DFT results

LaGeSn(100) surface [I-4m2], 4.3 Å thick film by DFT (PBE) => work function 3.51 eV
ZrTiS2Se2 [Pm], As substituting for S (next to 1 Ti and 2 Zr), 1 in 8 by DFT-LDA => density of states within about 0.4 eV of the Fermi level 0.243 states/eV per atom
ordered Mg0.5Cd0.5S(11-20) surface [P3m1], 10.2 Å thick film by DFT (r2SCAN) => surface energy 0.53 J/m²
Ge3HfSi2N8 [C2] by LAK => mean electron mass 0.40 electron masses
ordered Cd0.5Zn0.5Te [R3m] by HSE06@PBE => calculated widest gap near the Fermi level 1.322 eV, calculated gap between filled and empty levels 1.322 eV
HgZn4Te5 [Cm], neutral Hg-on-Te antisite (site 1 of 5), 30-atom cell by DFT (PBEsol) (remark: doubtful) => calculated widest gap near the Fermi level 0.205 eV
ordered PbTe0.75S0.25 [Pm-3m] by rev-vdW-DF2 => bulk modulus 42 GPa
delafossite CuInO2(11-20) surface [R-3m], 6.6 Å thick film by DFT (PBEsol) => surface energy 0.94 J/m²
LaY4N5(11-20) surface [R-3m], 3.5 Å thick film by DFT (PBE) => ionization potential 2.65 eV
double perovskite Ba2MgWO6 [Fm-3m], niobium atom occupying a tungsten lattice site, substitution level 1/4 by PET-OMAD-S (machine-learned potential) => substitution energy -0.54 eV
Pb2SSe [Pm], As substituting for Se, 25% As by DFT (PBE) => lattice constant a 4.313 Å, lattice constant b 4.302 Å, lattice constant c 6.074 Å, mean distance from the doped site to its 6 nearest neighbours 2.998 Å, change in volume per atom -2.178 %
orthorhombic Ca2Sn, yttrium atom occupying a calcium lattice site (4-fold site), substitution level 1/16 by DFT (PBE) => calculated gap between filled and empty levels 0.000 eV